Computed values

Formula	Symmetry	Functional	Remark	Conduction-band effective mass [mₑ]
Rb₂MgZn₂Se₄	C2/m, monoclinic	DFT (PBEsol)	-	0.18
KRbLi₂ZrTe₄	P2, monoclinic	DFT (PBEsol)	-	0.96
In2Ga2Se3S	Pm	r2SCAN meta-GGA	doubtful	0.39
KY₂NbO₆	R3, rhombohedral	DFT-LDA	-	3.55